Simulation summary

transition-state theory on RPBE//r2SCAN+rVV10 gives the ligand transfer O* + TiF4 → O-TiF3* + F*, which hands F to a top Si atom (originally bonded to 4 O) on a-SiO<sub>2</sub> with 1.4 free OH/nm² (lateral cell area of 1.45 nm²) (remark: not checked against measurements; a higher saddle may lie on the way; one patch of a glass that a learned potential made; the barrier may be largely the molecule's release from another site; the site is in a strained three-membered ring; the surface is metastable, as it has a lower form) a log10 of the rate per empty site in s⁻¹ for gas-phase reactant at 1 Torr crossing the barrier at 150 °C of -9.0, a log10 of the rate per empty site in s⁻¹ for gas-phase reactant at 1 Torr crossing the barrier at 250 °C of -7.2 and a log10 of the rate per empty site in s⁻¹ for gas-phase reactant at 1 Torr crossing the barrier at 350 °C of -5.9.